formula  space group  system  functional  remark  highest-frequency Γ mode without LO–TO splitting [1/cm]
InB7N8  Cmm2, #35  -  PET-MAD-S 1.6+D3(BJ) (machine-learned potential)  without LO-TO splitting  1584
LaAgO2  P63/mmc  -  BLYP  without LO-TO splitting  574
In3PAs2  Imm2  -  GFN1-xTB (tight binding)  without LO-TO splitting  326
ordered Sc0.5In0.5N  P4/mmm, #123  -  PBEsol  without LO-TO splitting  507
Fe2PtNi  Cmmm, #65  -  EAM (force field)  without LO-TO splitting  270
SiSb2  Pa-3  -  PET-OMAD-S (machine-learned potential)  without LO-TO splitting  251
TiWC  P3m1, #156  at 2.5 GPa  PBEsol  without LO-TO splitting  697
LaCu2In  Fm-3m, #225  -3% uniaxial strain along [111]  WC  without LO-TO splitting  172